Computed values

According to r²SCAN+rVV10//rev-vdW-DF2, BI$_{3}$_ads on copper (111) (remark: the same calculation in rev-vdW-DF2 missed its lab check on binding energies; some starts fell apart, so it may be short-lived) has a harmonic Gibbs free energy of adsorption at 10 Pa and 200 °C of -1.25 eV, a harmonic Gibbs free energy of adsorption at 10 Pa and 300 °C of -1.00 eV and a harmonic Gibbs free energy of adsorption at 10 Pa and 400 °C of -0.76 eV.
At the HSE06 level, a vacancy–P defect pair (VO–PSi) in hafnon (hafnium silicate) (lowest-energy configuration for each charge state) (remark: not checked against measurements) shows a transition level ε(-/3-) measured from the VBM of 5.88 eV, a pressure derivative of the (-1/-3) level position above the valence-band maximum of 24 meV/GPa and a pressure coefficient of E$_{C}$ − ε(-1/-3) of 0 meV/GPa.
According to optB88-vdW//r²SCAN+rVV10, the reaction APTES → C9H22NO3Si* + H* (by N-H scission, opening one of the surface's Si-O bonds; APTES = (3-aminopropyl)triethoxysilane) on a-SiO$_{2}$ with a surface OH coverage of 4.1 per nm² (1.45 nm² periodic slab model) (remark: r2SCAN+rVV10 missed its lab check on barriers; a lower path may exist; one patch of a glass that a learned potential made; the slab has a lower form) has an activation energy from the adsorbed state of 1.32 eV and an E$_{TS}$ relative to the separated reactants of -0.71 eV.
According to r2SCAN, cubic tungsten in Im$\bar{3}$m, cubic (uniaxial deformation normal to the (110) planes, Poisson effect suppressed) (remark: past the first instability in r2SCAN) has a dilatation at 24% applied strain in tension of 24.0 %, a dilatation at 27% applied strain in tension of 27.0 %, a dilatation at 30% applied strain in tension of 30.0 % and a dilatation at 33% applied strain in tension of 33.0 %.
At the HSE06 + Boltzmann transport with a constant relaxation time level, AuCu3-type YIn3 in Pm-3m (r2SCAN structure) (remark: the same calculation in r2SCAN missed its lab check on Hall coefficients for a constant mean free path) shows an ordinary R$_{H}$ at 295 K (low-field limit, negative if electron-like) of -3.52 ×10⁻¹⁰ m³/C.
At the LDA level, Pca2₁ Hf$_{0.5}$Zr$_{0.5}$O$_{2}$ with 18.8% Sn on the cation sites (stress-free, single Hf$_{13}$Zr$_{13}$Sn$_{6}$O$_{64}$ special quasirandom structure, collective polarization reversal through the Pbcm intermediate with oxygen crossing the cation planes) (remark: not checked against measurements) shows a ferroelectric switching barrier of 142.6 meV per formula unit, a relative energy of the reversed state (initial state = 0, dopants not redistributed) of 1.7 meV per formula unit and a spontaneous polarisation along c, taken as half the switched charge of 71.5 μC/cm2.
At the HSEsol level, a Zn–Sn defect pair (ZnGa–SnIn) in monoclinic IGZO in P2/m, monoclinic (cation-ordered phase, lowest-total-energy configuration at each defect charge) (remark: the supercell may bias an open shell's anisotropy; not checked against measurements) shows a dE_f/dε_∥ ((001) biaxial strain, tension positive, charge state +1, E$_{F}$ = E$_{VBM}$) of 62 meV/% and a first derivative of the defect formation energy with respect to tensile strain, [100] uniaxial stress, q = +1, Fermi level pinned at the top of the valence band of 10 meV/%.
According to r²SCAN-D4//ωB97X-D3(BJ), the gas-phase dissociative ionization e⁻ + W(CO)4(NCMe) → W(CO)4 + MeCN⁺ + 2 e⁻ (NCMe: acetonitrile) (remark: not checked against measurements) has a thermochemical threshold E$_{th}$(0 K) of 13.38 eV.